Computed values

Sc4TcTl3 (P4/mmm)
functional: r²SCAN
mean Bader basin volume (Sc): 12.5 Å³
mean Bader basin volume (Tc): 26.1 Å³
mean Bader basin volume (Tl): 31.7 Å³

C₁₅H₁₀ClNO₂ (P1̄, #2)
functional: r²SCAN+rVV10
energy above hull: 270 meV/atom
cohesive energy: 5.32 eV/atom
density: 1.52 g/cm³

Sr3La3ScTe8 (R-3m)
functional: r²SCAN+rVV10
mean Bader basin volume (Sr): 20.4 Å³
mean Bader basin volume (La): 24.4 Å³
mean Bader basin volume (Sc): 12.8 Å³
mean Bader basin volume (Te): 49.2 Å³

Cs₂Mg₂Te₃ (C2/m, #12)
functional: r²SCAN+rVV10
mean Bader charge (Cs): 0.77 e
mean Bader charge (Mg): 1.61 e
mean Bader charge (Te): -1.59 e

MnNiZn2 (Fm-3m)
functional: r²SCAN
plasma frequency: 6.57 eV
rms Fermi velocity: 7.65 ×10⁵ m/s
resistivity times mean free path: 9.13 ×10⁻¹⁶ Ω m²
spin polarisation of current: 54 %

Rb₂GaF₅ (P4/mmm, #123)
functional: r²SCAN
nearest neighbours (Ga–F): 1.87 Å
nearest neighbours (Rb–F): 2.95 Å

MoNi₂Pd₅ (Pbam, #55)
functional: r²SCAN
electrons per atom (filled shells, Mo 4d): 5.0
band centre from the Fermi level (filled shells, Mo 4d): -3.31 eV
electrons per atom (filled shells, Ni 3d): 8.8
band centre from the Fermi level (filled shells, Ni 3d): -1.52 eV
electrons per atom (filled shells, Pd 4d): 9.3
band centre from the Fermi level (filled shells, Pd 4d): -3.23 eV

YIrAs (I41md), 193Ir Mössbauer spectrum
functional: r²SCAN
isomer shift against Ir metal (Ir): 0.32 mm/s

MgRu₂Al₃ (P4/mmm, #123)
functional: r²SCAN
resistivity times mean free path along worst axis: 28.7 ×10⁻¹⁶ Ω m²

MnPtAu2 (I4/mmm)
functional: r²SCAN
mean Bader charge (Mn): 1.08 e
mean Bader charge (Pt): -0.52 e
mean Bader charge (Au): -0.28 e

BaIr₄Se₈ (C2/m, #12)
functional: r²SCAN
nearest neighbours (Ir–Se): 2.41 Å
nearest neighbours (Ba–Se): 3.27 Å

BaSrCdBiAs (Cmc2₁, #36)
functional: HSE06
calculated least direct gap: 0.59 eV
calculated band gap with spin-orbit coupling: 0.32 eV
calculated least direct gap with spin-orbit coupling: 0.34 eV

Nb₁₀Mo (C2/m, #12)
functional: r²SCAN
field gradient Vzz (Mo): 1.54 ×10²¹ V/m²
field gradient's asymmetry (Mo): 0.33
quadrupole coupling size (Mo): 0.819 MHz
highest NQR line (Mo): 0.241 MHz

Ca5YS6 (C2/m)
functional: r²SCAN
permittivity at 633 nm (ε1): 2.8
permittivity at 633 nm (ε2): 0.27

AlMo₄S₈ (F4̄3m, #216)
functional: r²SCAN
electron effective mass: 11.00 electron masses

ScAuAl (P6̄2m, #189)
functional: r²SCAN
states at Fermi level with spin-orbit coupling: 0.40 per eV per atom

Sc₅Te₆ (P3̄m1, #164)
functional: r²SCAN+rVV10
electrons per atom (filled shells, Sc 3d): 1.9
band centre from the Fermi level (filled shells, Sc 3d): -2.83 eV
electrons per atom (filled shells, Te 5s): 1.7
band centre from the Fermi level (filled shells, Te 5s): -12.21 eV
electrons per atom (filled shells, Te 5p): 4.7
band centre from the Fermi level (filled shells, Te 5p): -3.84 eV

Ti₂MoMn (P4/mmm, #123)
functional: r²SCAN
states at the Fermi level per eV per atom of its element (Ti 3d): 1.11
states at the Fermi level per eV per atom of its element (Mo 4d): 0.90
states at the Fermi level per eV per atom of its element (Mn 3d): 1.07

TiAg4Zn5 (P4/mmm)
functional: r²SCAN
mean Bader charge (Ti): 1.04 e
mean Bader charge (Ag): -0.27 e
mean Bader charge (Zn): 0.01 e

C₄H₁₈Cl₂CuN₁₀O₂ (P1̄, #2)
functional: r²SCAN+rVV10
electron density of states mass: 17 m_e
effective density of conduction states at 300 K: 1.8e+21 per cm³
distance to the next conduction band of its spin: 1.72 eV
hole mass: 36 m_e
hole density of states mass: 14 m_e
effective density of valence states at 300 K: 1.3e+21 per cm³

LaPd₃Al₂ (Cmcm, #63)
functional: r²SCAN
formation energy: -0.9 eV per atom

CaCuSn₂ (Cmcm, #63)
functional: r²SCAN
unscreened plasma energy of free electrons: 4.92 eV
least unscreened plasma energy over polarisations: 2.40 eV
lowest plasmon: 12.56 eV
sunlight absorbed by an opaque piece: 44 %
daylight through a 10 nm film: 25 %
width of hyperbolic range: 0.00 eV

KMnScS3 (Cmcm)
functional: r²SCAN
electron mass (along c): 0.94 m_e
electron mass (along a): 1.7 m_e

PuPd₂Si₂ (I4/mmm, #139)
functional: r²SCAN
permittivity at 633 nm (ε1): -3.5
permittivity at 633 nm (ε2): 13

YMgRh (Pnma)
functional: r²SCAN
reflectance (450 nm): 56 %
reflectance (550 nm): 56 %
reflectance (633 nm): 56 %
reflectance (650 nm): 56 %

HfCu₈In₃ (R3m, #160)
functional: r²SCAN
states at the Fermi level per eV per atom of its element (Hf 5d): 0.73
states at the Fermi level per eV per atom of its element (Cu 3d): 0.067
states at the Fermi level per eV per atom of its element (In 5s): 0.074
states at the Fermi level per eV per atom of its element (In 5p): 0.24

Cs₃Pu₃SnS₈ (R3̄m, #166)
functional: r²SCAN+rVV10
magnetic moment: 1.0 μB per atom

MgCoRh₂N (P4/mmm, #123)
functional: r²SCAN
unscreened plasma energy of free electrons: 3.08 eV
lowest plasmon: 13.51 eV
plasmonic quality −ε1/ε2 at 633 nm: 0.47
sunlight absorbed by an opaque piece: 40 %
daylight through a 10 nm film: 30 %
mean interband ε2 from 800 to 2500 nm: 41

Rh₃Zn₂Ge (Cmmm, #65)
functional: r²SCAN
colour CIELAB (L*): 76
colour CIELAB (a*): -1
colour CIELAB (b*): 0.00
colour CIELAB (C*): 1

LiThF₅ (I4₁/a, #88)
functional: r²SCAN
bulk over shear modulus: 2.06
longitudinal sound speed: 4.80 km/s
transverse sound speed: 2.61 km/s
mean sound speed: 2.91 km/s
Debye temperature: 364 K
minimum lattice thermal conductivity: 0.99 W/(m K)

MnTeO₂ (R3̄m, #166)
functional: r²SCAN+U
interband ε2 (3 eV): 2.8
interband ε2 (5 eV): 5.0

YFe₂C₂ (I4/mmm, #139)
functional: r²SCAN
elastic constant (C11): 351 GPa
elastic constant (C12): 95.5 GPa
elastic constant (C13): 120 GPa
elastic constant (C33): 240 GPa
elastic constant (C44): 63.4 GPa
elastic constant (C66): 183 GPa